Simulation summary

trigonal Hf3TaWSi3N (P-31m) by PBEsol → net magnetic moment 0.00 μB per atom
monoclinic RbY7Te20 (Cm) by r2SCAN+rVV10 → elongation of the equilibrium shape 1.13, flatness of the equilibrium shape 2.42, share of the equilibrium shape on its main form of face 56 %, mean surface energy of the equilibrium shape 0.35 J/m², formation energy of a 5 nm particle -1.040 eV per atom, sphericity of the equilibrium shape 0.77
cubic ordered In0.25Al0.75N (P-43m) by r2SCAN → formation energy -1.18 eV per atom
orthorhombic Mg5Rh2Pd(001) slab (Immm) by RPBE → adsorption energy of O by RPBE -0.61 eV
orthorhombic Na3InV2O8 (Pnnm) by r2SCAN → calculated least direct gap 3.98 eV
cubic Mg4FeRh6P6(111) slab (Im-3m) by RPBE → adsorption energy of O by RPBE 0.13 eV, adsorption energy of CO by RPBE -1.65 eV, adsorption energy of O less that of CO by RPBE 1.78 eV
triclinic GdSnI8O23Cl (P1) by r2SCAN+rVV10 → bulk modulus 35 GPa
alpha-NbPt3 by r2SCAN+rVV10 → density 18.18 g/cm³, energy above competing phases -79 meV/atom, cohesive energy 7.01 eV/atom, states at Fermi level 0.57 per eV per atom